Calculated properties

InGaZnO4 in the amorphous state, O atom (neighbours Ga at 2.03 Å (which has 5 O), Zn at 2.06 Å (4 O), In at 2.09 Å (5 O), In at 2.32 Å (6 O); 2.78 Å from the defect) at an O vacancy holding one H (charge +1; as H on metal; the missing O was bonded to 1 In, 1 Ga and 2 Zn; nearest metals Ga at 1.9 Å, In at 2.3 Å, Zn at 2.6 Å, Zn at 3.1 Å and In at 3.6 Å) | r2SCAN (remark: such values missed their lab check; a learned potential made the glass; includes a lasting rearrangement of the glass) | quadrupole coupling C_Q of ¹⁷O -2.35 MHz | field-gradient asymmetry η 0.57